Calculated properties

1. iridium in Fm-3m, foreign W atom on the (111) crystal face, unreconstructed stepped (332) surface, 12.5 Å wide terraces, close-packed B steps with triangular microfacets, decorated with one W adatom every 8.1 Å along the edge: RPBE on rescaled PBEsol geometries local magnetic moment on W 0.0 μB